Computed values

* tetragonal ordered ZrTiAs$_{0.5}$Sb$_{0.5}$ (I4mm, #107): r²SCAN+SOC volume 19.1 Å³ per atom